* Pd3As2P4 (space group #61): r²SCAN shear modulus 56 GPa, Young's modulus 143 GPa
* Al4Ni3O9 (space group #12): r²SCAN bulk modulus 208 GPa